Simulation summary

Compound & Symmetry & Functional & Remark & Result \\
\hline
orthorhombic AlCrO$_4$ & Cmmm, #65 & r2SCAN+U & - & bulk elastic modulus 221 GPa \\
orthorhombic MoGaAl$_4$ & Cmc2$_1$, #36 & DFT-r2SCAN & - & Re ε$_r$ at 633 nm wavelength 7.8; imaginary dielectric function ε$_2$(633 nm) 27 \\
tetragonal Ta$_4$CoAl & P4/mcc, #124 & DFT-r2SCAN & - & principal EFG component V$_{zz}$ at the Ta site 11.3 ×10²¹ V/m²; Ta quadrupolar asymmetry parameter η$_Q$ 0.14; absolute value of eQV_zz/h at the tantalum nucleus 863 MHz; frequency of the uppermost Ta NQR line 185 MHz; principal EFG component V$_{zz}$ at the Co site 2.94 ×10²¹ V/m²; Co quadrupolar asymmetry parameter η$_Q$ 0.00 \\
hexagonal Ti$_5$ZnGa$_3$ & P6$_3$/mcm, #193 & DFT-r2SCAN & metallic, and in good metals electrons carry most of the heat & B/G 1.57; longitudinal speed of sound 6.17 km s⁻¹; transverse elastic wave velocity v$_t$ 3.62 km s⁻¹; mean sound velocity v$_m$ 4.01 km s⁻¹; Debye temperature T$_D$ 476 K; κ$_L$,min 1.2 W/(m·K) \\
CsICl4 & C2/c & r2SCAN+rVV10 & - & electron effective mass along [100] 1.4 m_e; m$_e$*[010] 4.2 m_e; effective electron mass along c* 12 m_e \\
orthorhombic Yb$_3$Pt$_2$Ga$_9$ & Immm, #71 & DFT-r2SCAN & - & Re ε$_r$ at 633 nm wavelength 0.16; imaginary dielectric function ε$_2$(633 nm) 28 \\
Ba4IrIn & C2/c & DFT-r2SCAN & - & magnetization M 0.01 μB per atom \\
parakeldyshite (Na$_2$ZrSi$_2$O$_7$) & P$\bar{1}$, #2 & DFT-r2SCAN & - & principal EFG component V$_{zz}$ at the Zr site 4.10 ×10²¹ V/m²; Zr quadrupolar asymmetry parameter η$_Q$ 0.98; absolute value of eQV_zz/h at the zirconium nucleus 17.5 MHz; frequency of the uppermost Zr NQR line 4.63 MHz \\
MgTi & Cmme & DFT-r2SCAN & - & Ti–Ti nearest-neighbor distance 2.80 Å; Mg–Mg nearest-neighbor distance 2.88 Å \\
AgPdIrF6 & P42nm & DFT-r2SCAN & - & absolute value of the spin moment μ$_S$ at the Pd site (SOC included) 1.27 μ_B \\
triclinic La$_3$CoCu & P$\bar{1}$, #2 & DFT-r2SCAN & - & La 5d partial density of states at the Fermi level per eV per La atom 0.93; La 4f partial density of states at the Fermi level per eV per La atom 0.088; Co 3d partial density of states at the Fermi level per eV per Co atom 0.54; Cu 3d partial density of states at the Fermi level per eV per Cu atom 0.065 \\
Sr4PaNp3N8 & R-3m & DFT-r2SCAN & - & Np 5f electron count per atom (filled states) 3.9; barycentre of the filled part of the Np 5f band referenced to the Fermi energy -1.04 eV; N 2p electron count per atom (filled states) 4.1; barycentre of the filled part of the N 2p band referenced to the Fermi energy -2.94 eV \\